Simulation summary

When interstitial Co in diamond-cubic Ge [Fd-3m] is calculated with r²SCAN with HSE06 band edges (remark: an unsure finite-size correction; a lower state may be missing; spin-orbit coupling matters here, and is left out; less sure for a partly filled d or f shell; this method missed its lab check), the (0/+1) level relative to the valence band maximum is 0.54 eV and the (0/+1) level's depth below the conduction band minimum is 0.22 eV. We ran G₀W₀@r²SCAN + r²SCAN relaxation energies on Nb incorporated on the Si sublattice (NbSi) in alpha-quartz SiO<sub>2</sub> [P3<sub>2</sub>21, trigonal] (remark: less sure for a partly filled d or f shell; the host's gap may be too narrow; not converged with the cell's size; not checked against measurements) and found that its (0/+1) level relative to the valence band maximum is 5.69 eV. When Hf incorporated on the C sublattice (HfC) in 4H-SiC [P6<sub>3</sub>mc, hexagonal] (lattice site of multiplicity 2 and Wyckoff letter b, bonded to 4 Si, bond lengths averaging 1.88 Å) is calculated with r²SCAN with HSE06 band edges (remark: spin-orbit coupling matters here, and is left out; less sure for a partly filled d or f shell; an unsure finite-size correction; the host's gap may be too narrow), the (+2/+3) level relative to the valence band maximum is 0.33 eV and the (+2/+3) level's depth below the conduction band minimum is 2.81 eV. When Sb incorporated on the Hf sublattice (SbHf) in ZrHfO<sub>4</sub> [Pc, monoclinic] (ordered alloy, ground-state structure in each charge state) is calculated with DD-r²SCAN (remark: not checked against measurements), the (-1/+1) level relative to the valence band maximum is 3.76 eV, the ∂(ε(+1/-1) − E<sub>VBM</sub>)/∂P is 27 meV/GPa and the linear pressure coefficient of E<sub>CBM</sub> − ε(+1/-1) is -14 meV/GPa. When interstitial Ni in organosilicate glass (SiCOH) with a CH3/Si ratio of 2/3 (lowest-energy site per supercell, averaged over supercells) is calculated with HSE06 on r²SCAN geometries (remark: not checked against measurements; the glass is a bond-switching model), the (+1/+2) level relative to the valence band maximum is 1.72 eV, the (0/+1) level relative to the valence band maximum is 4.62 eV and the (-1/0) level relative to the valence band maximum is 5.47 eV. We ran HSE06 hybrid DFT on Zr incorporated on the Al sublattice (ZrAl) in rhombohedral AlF<sub>3</sub> (remark: less sure for a partly filled d or f shell; the host's gap may be too narrow; this method missed its lab check) and found that its (0/+1) level relative to the valence band maximum is 7.50 eV, its (0/+1) level's depth below the conduction band minimum is 3.03 eV, its (-1/0) level relative to the valence band maximum is 9.44 eV and its (-1/0) level's depth below the conduction band minimum is 1.10 eV. We ran HSE06 hybrid DFT on a H–vacancy defect pair (H<sub>i</sub>–V<sub>Ga</sub>) in α-GaN (net magnetization 2 μB (q = 0), 1 μB (q = -1)) (remark: the spin is unsure) and found that its (-1/0) level relative to the valence band maximum is 1.30 eV and its (-1/0) level's depth below the conduction band minimum is 1.91 eV. We ran HISS on Ru incorporated on the Al sublattice (RuAl) in wurtzite AlN [P6<sub>3</sub>mc, hexagonal] (net magnetization 1 μB (q = +2), 0 μB (q = +1)) (remark: this method missed its lab check) and found that its (+1/+2) level relative to the valence band maximum is 1.07 eV and its (+1/+2) level's depth below the conduction band minimum is 5.55 eV.